DFT results

crystal & symmetry & case & theory & result \\
\hline
AmNbO4 & P2/c & - & r2SCAN shifted to the HSE06 gap & n_∞ 2.13; electronic contribution to the dielectric constant 4.54; n at 589 nm 2.18; long-wavelength Δn 0.138; refractive-index anisotropy at 589 nm 0.149; Abbe number (ν_d) 31 \\
V₁₄CrIr & Cmmm & Mössbauer signal from 193Ir nuclei & DFT (r2SCAN) & Ir isomer shift relative to Ir metal 2.28 mm/s \\
Au14ZnIn & P4/mmm & - & DFT (r2SCAN) & mean atoms-in-molecules (AIM) charge on Au -0.12 e; mean atoms-in-molecules (AIM) charge on Zn 0.71 e; mean atoms-in-molecules (AIM) charge on In 0.98 e \\
C₁₁H₁₂ClF₃N₂O₂RuS & P-1 & - & r2SCAN+rVV10 & Cl 3p orbital occupancy per atom 5.5; DOS-weighted average of E − E_VBM over occupied Cl 3p states -1.77 eV; F 2p orbital occupancy per atom 5.0; DOS-weighted average of E − E_VBM over occupied F 2p states -6.95 eV \\
TiTa₃B₈ & P6/mmm & - & DFT (r2SCAN) & optical absorption per unit volume of a small spherical particle in water between 400 and 700 nm 21 μm²/μm³; optical absorption per unit volume of a small spherical particle in water between 700 and 1350 nm 3.3 μm²/μm³ \\
Mg3InN & Pm-3m & - & DFT (r2SCAN) & real permittivity ε′ at 633 nm -11; ε_2 at 633 nm 10 \\
C₂H₆Cl₃O₂Ta & P-1 & - & r2SCAN+rVV10 & O 2p orbital occupancy per atom 4.7; DOS-weighted average of E − E_VBM over occupied O 2p states -3.84 eV; Cl 3p orbital occupancy per atom 5.4; DOS-weighted average of E − E_VBM over occupied Cl 3p states -1.38 eV \\
Ba2PrNbO6 & R-3 & - & DFT (r2SCAN) & average Bader volume of Ba 23.6 Å³; average Bader volume of Pr 16.6 Å³; average Bader volume of Nb 8.9 Å³; average Bader volume of O 14.6 Å³ \\
SrAg₅Te₄ & Immm & - & r2SCAN+rVV10 & calculated VBM–CBM gap 0.00 eV \\
Sr2Zn3GaSn4 & P-4m2 & - & DFT (r2SCAN) & optical absorption per unit volume of a small spherical particle in water between 400 and 700 nm 11 μm²/μm³; optical absorption per unit volume of a small spherical particle in water between 700 and 1350 nm 4.9 μm²/μm³ \\
C₂₄H₂₀AlCl₄P & I-4 & - & r2SCAN+rVV10 & C11 21.5 GPa; C12 7.5 GPa; C13 10.0 GPa; C33 12.1 GPa; C44 8.3 GPa; C66 6.2 GPa \\
Ca3MoN4 & Pmn21 & - & DFT (r2SCAN) & Mo 4d orbital occupancy per atom 3.8; DOS-weighted average of E − E_VBM over occupied Mo 4d states -3.09 eV; N 2p orbital occupancy per atom 4.4; DOS-weighted average of E − E_VBM over occupied N 2p states -1.56 eV \\